Meep, on r²SCAN predicts that orthorhombic Na₂CrO₄ in Cmcm (gap: own, wavelength: 203, period: 106, width: 32, height: 158) has a wire-grid extinction ratio at 203 nm of 8.5 dB and a wire-grid transmittance at 203 nm of 54 %.